Compound & Space group & Case & Functional & Calculated width of the largest electronic gap close to EF [eV] & Calculated HOMO-LUMO energy gap ΔEHL [eV] \\
\hline
trigonal Sn2Hf2S7Se & No. 156 & neutral Hf-site vacancy (VHf) (site 1 of 2), 36-atom host supercell & HSE06+D3(BJ) & 1.486 & 1.486 \\